DFT results

compound & symmetry & system & theory & remark & result \\
\hline
Ir8Al7Co & Fd-3m, no. 227 & distant pair & LDA & - & near-Fermi-level density of states (DOS, window half-width ≈ 0.4 eV) 0.456 states/eV per atom; DOS spin polarization near EF -35.28 %; total magnetic moment per cell 4.797 μB; largest local magnetic moment (spin contribution) 1.629 μB \\
Ti2Fe & I4/mmm, no. 139 & - & EAM (force field) & doubtful: it relaxed to a cell whose proportions differ from the given one's by over 8% & frequency of the lowest Γ-point optical mode (negative values denote imaginary frequencies) 212.6 cm^-1 \\
beta-LiSn & - & (001) facet, d_slab = 10.7 Å & optPBE-vdW & doubtful: it includes the strain energy of another functional's geometry & surface energy 0.64 J/m^2 \\
Ca3RhIn3Ge2 & P-62m, no. 189 & - & PBEsol & - & near-Fermi-level density of states (DOS, window half-width ≈ 0.2 eV) 0.608 states/eV per atom \\
Pd2NiSn & P4/mmm, no. 123 & - & PBEsol & - & volume 14.7 Å3/atom \\
Pt2Cu3 & P4_2/m, no. 84 & substitutional Ga on the Pt site, sublattice concentration 1/12 & r²SCAN & - & near-Fermi-level density of states (DOS, window half-width ≈ 0.4 eV) 0.466 states/eV per atom \\
Sr2AuIn3 & Cm & - & r²SCAN & - & a 11.60 Å; lattice parameter b 4.910 Å; cell parameter along the c axis 7.951 Å; density 7.047 g cm⁻³; mean nearest-neighbour distance 3.034 Å; lattice parameter β (conventional cell) 131.8 deg \\
Na3WO3F3 & R3, no. 146 & - & r²SCAN & - & a 5.581 Å; cell parameter along the c axis 14.60 Å \\
Hf3Zn3N & Fd-3m, no. 227 & substitutional Fe on the Zn site (6-fold site), sublattice concentration 1/12 & PBEsol & - & energy of substitution 0.42 eV \\
LaCu2O4 & I4_1/a, no. 88 & neutral O vacancy, 28-atom supercell, elemental reference states & BEEF-vdW & doubtful: it includes the strain energy of another functional's geometry & formation energy 1.85 eV \\
Sn3GeS4Se4 & - & neutral S-on-Se antisite (site 3 of 4) in a sheet, 36-atom cell & rev-vdW-DF2 & - & electron affinity (EA) 5.62 eV \\
MnAu8Cu2 & C2/m, no. 12 & - & AM05 & - & magnetic moment 0.38 μ_B/atom \\
Cr5Rh & P4/mmm & Co substituting for Cr (13-fold site), 1 in 20 & PBEsol+DMFT & - & maximum dynamically screened moment of a d shell in the paramagnetic state 1.410 μB; highest instantaneous on-site magnetic moment of the d electrons 2.514 μB \\
Co2AgAl & P-6m2, no. 187 & (11-20) facet, d_slab = 8.0 Å & HSE06 & - & calculated E_gap 0.00 eV \\
AuCu2In & I-4m2, no. 119 & - & PBEsol & - & near-Fermi-level density of states (DOS, window half-width ≈ 0.4 eV) 0.290 states/eV per atom \\
HgZn4S3Se2 & Imm2, no. 44 & - & LDA & - & hole eff. mass (directional harmonic avg.) 0.230 m0 \\